formula	space group	case	method	longest distance from La to its first shell of neighbours [Å]	strain normal to the (010) plane [%]
CuLaSTe	P21/c, No. 14	(010)-plane biaxial strain: -1.5%	r2SCAN meta-GGA	3.676	1.035